BLYP predicts that B2 CoAl [Pm-3m] (at 2.5 GPa) has a mean atomic volume of 11.9 Å³ per atom.
PET-MAD-S 1.6 (machine-learned potential) predicts that rock-salt lithium chloride (uniaxially strained by +1% along [111]) has a lowest zone-centre optic mode frequency (negative when imaginary) of 184.6 1/cm.
r²SCAN gives Ta5Zr2HfSi4 [Cmm2] a heat of formation of -0.66 eV per atom.
PET-MAD-S 1.6 (machine-learned potential) predicts that In2PSb [R3m] has a mean atomic volume of 30.1 Å³ per atom.
rev-vdW-DF2 predicts that CuSb4AlTe8 [C2/m] (uniaxially strained by +1% along [010]) has an elastic strain energy of 0.435 meV atom⁻¹ and an axial stress under uniaxial loading (tensile positive) of 0.492 GPa.
PBE+D3(BJ) predicts that AlB3N4 [Imm2] has a computed smallest direct gap of 2.700 eV.
PBE gives an isolated sheet of MgP2TiS6 (remark: not the ground state) a DOS at EF of 0.203 states/eV per atom, a spin polarization near the Fermi level of 36.67 % and a largest local magnetic moment (spin contribution) of 1.191 Bohr magnetons.
r²SCAN gives PdPtTi2Si4 [Pm] a minimum first-shell distance around Pd of 2.426 Å and a maximum distance from Pd to its first-shell neighbors of 2.786 Å.